r2SCAN+rVV10 predicts that InHCl (I4/mmm) has a smallest hydrogen–hydrogen separation d_min of 0.75 Å, a H–Cl nearest-neighbor distance of 2.75 Å and an In–Cl nearest-neighbor distance of 2.81 Å. r2SCAN+rVV10 gives IrI2F2 (Cmmm) an Ir–F nearest-neighbor distance of 1.99 Å and an Ir–I nearest-neighbor distance of 2.63 Å. r2SCAN+U gives Li8Mn2Pa2O11 (P1) a Li–O nearest-neighbor distance of 1.82 Å, a Mn–O nearest-neighbor distance of 2.07 Å and a Pa–O nearest-neighbor distance of 2.12 Å. r2SCAN+U gives Rb2PuTa2O7 (I4/mmm) a Ta–O nearest-neighbor distance of 1.85 Å, a Pu–O nearest-neighbor distance of 2.71 Å and a Rb–O nearest-neighbor distance of 2.86 Å. DFT (r2SCAN) gives SrPtPuO6 (P-31c) a Pt–O nearest-neighbor distance of 2.01 Å, a Pu–O nearest-neighbor distance of 2.08 Å and a Sr–O nearest-neighbor distance of 2.51 Å. r2SCAN+rVV10 predicts that Cs2SrH2F2 (I4/mmm) has a Sr–H nearest-neighbor distance of 2.35 Å, a Sr–F nearest-neighbor distance of 2.38 Å and a Cs–F nearest-neighbor distance of 2.85 Å. DFT (r2SCAN) predicts that HfPo (P63/mmc) has a Hf–Po nearest-neighbor distance of 3.00 Å. DFT (r2SCAN) gives Hf2Ag3 (P4/nmm) a smallest silver–silver separation d_min of 2.84 Å and a Hf–Ag nearest-neighbor distance of 2.89 Å. DFT (r2SCAN) gives Ni7Pd5 (C2/m) a smallest nickel–nickel separation d_min of 2.50 Å and a Ni–Pd nearest-neighbor distance of 2.54 Å. DFT (r2SCAN) gives LaScPd2Ga2 (P-3m1) a Pd–Ga nearest-neighbor distance of 2.57 Å, a Sc–Ga nearest-neighbor distance of 2.92 Å and a La–Pd nearest-neighbor distance of 3.33 Å. DFT (r2SCAN) predicts that MgWPt6 (Fm-3m) has a Mg–Pt nearest-neighbor distance of 2.78 Å and a W–Pt nearest-neighbor distance of 2.78 Å. r2SCAN+rVV10 predicts that C14H13BrN2PdS (P-1) has a H–C nearest-neighbor distance of 1.08 Å, a smallest nitrogen–nitrogen separation d_min of 1.28 Å, a N–C nearest-neighbor distance of 1.37 Å, a smallest carbon–carbon separation d_min of 1.38 Å, a C–S nearest-neighbor distance of 1.78 Å and a N–Pd nearest-neighbor distance of 1.98 Å. r2SCAN+rVV10 gives Y3NTe3 (Pnma) an Y–N nearest-neighbor distance of 2.18 Å and an Y–Te nearest-neighbor distance of 3.01 Å. DFT (r2SCAN) predicts that KNaBa2(BO3)2 (C2/m) has a B–O nearest-neighbor distance of 1.38 Å, a Na–O nearest-neighbor distance of 2.33 Å, a K–O nearest-neighbor distance of 2.61 Å and a Ba–O nearest-neighbor distance of 2.79 Å. r2SCAN+rVV10 gives C12H12DyNaO12 (C2221) a H–O nearest-neighbor distance of 0.97 Å, a H–C nearest-neighbor distance of 1.08 Å, a C–O nearest-neighbor distance of 1.25 Å, a smallest carbon–carbon separation d_min of 1.38 Å, a Dy–O nearest-neighbor distance of 2.28 Å and a Na–O nearest-neighbor distance of 2.31 Å. DFT (r2SCAN) gives CaMnOS (Cmc21) a Mn–O nearest-neighbor distance of 1.95 Å, a Ca–O nearest-neighbor distance of 2.29 Å and a Mn–S nearest-neighbor distance of 2.44 Å. DFT (r2SCAN) gives HfNbPt4 (C2/m) a Nb–Pt nearest-neighbor distance of 2.75 Å, a smallest platinum–platinum separation d_min of 2.75 Å and a Hf–Pt nearest-neighbor distance of 2.81 Å. r2SCAN+rVV10 predicts that TlInF2 (P4mm) has an In–F nearest-neighbor distance of 2.31 Å and a Tl–F nearest-neighbor distance of 2.64 Å. DFT (r2SCAN) predicts that Sc5Ge4 (C2/m) has a smallest germanium–germanium separation d_min of 2.60 Å and a Sc–Ge nearest-neighbor distance of 2.68 Å. DFT (r2SCAN) predicts that Fe5Ga3Sn2 (Cmcm) has a Fe–Ga nearest-neighbor distance of 2.42 Å, a smallest iron–iron separation d_min of 2.63 Å and a Fe–Sn nearest-neighbor distance of 2.63 Å. DFT (r2SCAN) gives Hf9Re4Fe (P63/mmc) a Hf–Fe nearest-neighbor distance of 2.54 Å, a smallest rhenium–rhenium separation d_min of 2.66 Å and a Hf–Re nearest-neighbor distance of 2.87 Å. r2SCAN+rVV10 gives Rb4PtP2 (R-3m) a Pt–P nearest-neighbor distance of 2.24 Å, a Rb–P nearest-neighbor distance of 3.43 Å and a Rb–Pt nearest-neighbor distance of 3.49 Å. DFT (r2SCAN) gives BaMnAl4 (Pmma) a Mn–Al nearest-neighbor distance of 2.45 Å and a Ba–Mn nearest-neighbor distance of 3.35 Å. DFT (r2SCAN) predicts that Y4Al3Sn (Pmm2) has a smallest aluminum–aluminum separation d_min of 2.65 Å, an Al–Sn nearest-neighbor distance of 2.74 Å, an Y–Al nearest-neighbor distance of 3.13 Å and an Y–Sn nearest-neighbor distance of 3.14 Å. r2SCAN+rVV10 predicts that CaLaSb (I4/mmm) has a Ca–Sb nearest-neighbor distance of 3.28 Å and a La–Sb nearest-neighbor distance of 3.29 Å. r2SCAN+rVV10 gives Ba2NiRh (R3m) a Ni–Rh nearest-neighbor distance of 2.46 Å, a Ba–Ni nearest-neighbor distance of 3.19 Å and a Ba–Rh nearest-neighbor distance of 3.19 Å. DFT (r2SCAN) gives HfZrNiP (P21/m) a Ni–P nearest-neighbor distance of 2.30 Å, a Hf–Ni nearest-neighbor distance of 2.64 Å and a Zr–P nearest-neighbor distance of 2.70 Å. r2SCAN+rVV10 predicts that PtC10N2H8Cl4 (P-1) has a H–C nearest-neighbor distance of 1.08 Å, a N–C nearest-neighbor distance of 1.34 Å, a smallest carbon–carbon separation d_min of 1.38 Å, a C–Cl nearest-neighbor distance of 1.72 Å, a N–Pt nearest-neighbor distance of 2.01 Å and a Pt–Cl nearest-neighbor distance of 2.31 Å. r2SCAN+U gives Rb3Cu2FeCl9 (C2/m) a Cu–Cl nearest-neighbor distance of 2.36 Å, a Fe–Cl nearest-neighbor distance of 2.36 Å and a Rb–Cl nearest-neighbor distance of 3.36 Å. r2SCAN+U gives Sr3MnFeO7 (I4mm) a Mn–O nearest-neighbor distance of 1.90 Å, a Fe–O nearest-neighbor distance of 1.91 Å and a Sr–O nearest-neighbor distance of 2.50 Å. DFT (r2SCAN) gives MoP2 (C2/m) a smallest phosphorus–phosphorus separation d_min of 2.20 Å and a Mo–P nearest-neighbor distance of 2.47 Å. r2SCAN+rVV10 gives CsBiCuCl6 (C2) a Cu–Cl nearest-neighbor distance of 2.28 Å, a Bi–Cl nearest-neighbor distance of 2.63 Å and a Cs–Cl nearest-neighbor distance of 3.39 Å.